Simulation summary

| Compound | Space group | System | Theory | Result |
|---|---|---|---|---|
| W2IrAg | Pmm2 | external pressure of 6 GPa | optB86b-vdW | density of states within about 0.2 eV of the Fermi level 0.644 states/eV per atom; mean Fermi velocity 4.016 10⁵ m/s |
| Ti5C2N3 | C2/m | +1% biaxial strain in the (001) plane | r²SCAN | volume 9.9 Å³/atom |